unsupported AlN(100) film (NaCl structure, Fm-3m, 4 cation layers), no adsorbates
functional: r2SCAN+rVV10
remark: not checked against measurements
surface stress along the 2.85 Å cell edge (tensile positive): 6.17 N/m
surface stress perpendicular to the 2.85 Å cell edge (tensile positive): 6.16 N/m
magnitude of the surface stress fxy (x along the 2.85 Å cell edge): 0.00 N/m